First-principles data

Calculations on In5AlAsP5 in R3, rhombohedral with PBEsol yield a hole mass (harmonic mean over directions) of 0.179 m_e and an energy of mixing from In5AlAs6 and In5AlP6 in the R3 structure of 2.915 meV/atom.